DFT results

| formula | space group | method | remark | highest Γ-point phonon frequency [cm⁻¹] |
|---|---|---|---|---|
| FePd4Sc5 | P4/mmm | DFT (PBEsol) | without LO-TO splitting | 311 |